DFT results

HfAlC2 (space group P4/mmm) by DFT-PBEsol → elastic Debye temperature 540.2 K
Fr2Cs2CuBr3 (space group Cmmm) by DFT-r2SCAN → elastic Debye temperature 96.38 K
tetragonal LaYSc<sub>2</sub>Zn<sub>2</sub>In<sub>2</sub> (space group P-4m2) by DFT-r2SCAN → elastic Debye temperature 259.9 K
TiTa5Ni2 (space group P-4m2) by DFT-PBEsol → elastic Debye temperature 354.2 K
hexagonal BaPdP (space group P-6m2) by DFT-PBEsol → elastic Debye temperature 242.8 K
orthorhombic CdZn<sub>3</sub>STe<sub>3</sub> (space group Amm2) by MACE-MPA-0 (machine-learned potential) → elastic Debye temperature 211.9 K
orthorhombic LaPd<sub>2</sub>Hg<sub>2</sub> (space group Fmmm) by DFT-r2SCAN → elastic Debye temperature 102.1 K
monoclinic PtCuAl<sub>4</sub> (space group C2/m) by DFT-PBEsol → elastic Debye temperature 367.2 K
monoclinic Ti<sub>2</sub>CSn (space group C2/m) by DFT-r2SCAN → elastic Debye temperature 452.8 K
orthorhombic YSc<sub>2</sub>PtGa<sub>3</sub>Ge<sub>2</sub> (space group Amm2) by DFT-PBEsol → elastic Debye temperature 314.9 K
orthorhombic MgP<sub>2</sub> (space group Pna2<sub>1</sub>) by DFT-PBEsol → elastic Debye temperature 377.2 K
triclinic Y<sub>6</sub>Pb<sub>3</sub>GeSi<sub>4</sub> (space group P1) by PET-OMAD-S (machine-learned potential) → elastic Debye temperature 200.4 K